Simulation summary

r2SCAN+U gives HfVO<sub>4</sub> in I4<sub>1</sub>md a saturation magnetization of 0.17 T.